{"compound": "Li2TlPO4", "space_group": "I-42m, no. 121", "system": "uniaxially strained by -0.5% along [100]", "method": "r2SCAN meta-GGA", "volume per atom [Å^3/atom]": 12.5}
{"compound": "WIr2In", "space_group": "P4/mmm, no. 123", "method": "PET-MAD-S 1.6 (machine-learned potential)", "lowest optical phonon frequency at Γ (imaginary shown as negative) [cm-1]": 92.70}
{"compound": "AlCuZn2", "space_group": "P6_3/mmc, no. 194", "method": "HSE06 hybrid DFT", "density of states within about 0.2 eV of the Fermi energy [states/eV per atom]": 0.300}
{"compound": "Sc9HfZr2", "space_group": "Immm, no. 71", "method": "DFT (PBEsol)", "volume per atom [Å^3/atom]": 22.7}